Crystal; Space group; Case; Theory; Atomic volume [Å^3/atom]
AgCuBeSiTe4; I-4; -; DFT-HSE06; 26.7
Li2Ni5O6; R-3m; -; r²SCAN+U+rVV10; 8.8
Sr3Lu2Si3O12; Ia-3d; -; DFT-r2SCAN; 13.0
W24N47Cl; P1; -; r²SCANh; 20.0
Hf2AlC; Cmcm; -; DFT-r2SCAN; 15.9
Ba2RhH6; I4/mmm; -; DFT-r2SCAN; 13.3
TiSn6O8; F-43m; -; r²SCAN+rVV10; 19.7
Zr5In4; I4/mmm; no spin; DFT-r2SCAN; 22.7
Co2NiGe3; P2_12_12_1; -; DFT-r2SCAN; 12.2
Ti4Co7Si4; R3m; -; DFT-r2SCAN; 12.1
Ba2Sr3Ca(BO3)4; P2/m; -; DFT-HSE06; 13.7
BiCuCl4; P4122; -; DFT-r2SCAN; 26.9
Nb3Te2Br4; P-1; -; r²SCAN+D4; 26.5
Ba9Pd6O2; R-3; -; DFT-PBEsol; 29.2
SrAg2GeSe4; I222; -; r²SCAN+rVV10; 25.1
titanium monoaluminide; R-3m; -; DFT-r2SCAN; 16.1